Crystal  Symmetry  Method  Result
NaGeSb  R3m  PBEsol  shear modulus (VRH average) 16.82 GPa; E_Hill 42.50 GPa; C11 69.29 GPa; C12 17.16 GPa; C13 17.09 GPa; C33 38.37 GPa
ordered Ga0.8In0.2N  Immm  PBE0  shear modulus (VRH average) 139.0 GPa; E_Hill 347.9 GPa; maximum phonon frequency at Γ (simulation cell) 672.4 cm⁻¹; νH 0.251; isotropic aggregate VP 7.369 km/s; isotropic aggregate VS 4.247 km/s